Simulation summary

compound, case, method, remark, relative energy E_rel with the polar configuration as reference [meV per 4-atom cell]
monolayer GeS (SnS type), "at +4% biaxial strain, in a form with the polar displacement turned along the zigzag axis, on the polar form's lattice", DFT (LDA), not checked against measurements, 127.29
monolayer SnSe (SnS type), "in a form with no polar shift, on the polar form's lattice", DFT (PBEsol), not checked against measurements; it has no polar well, 0.00
monolayer SnS in the SnS-type structure, "at -2% biaxial strain, in a form with the polar displacement turned along the zigzag axis, on the polar form's lattice", DFT (r2SCAN), not checked against measurements, 161.22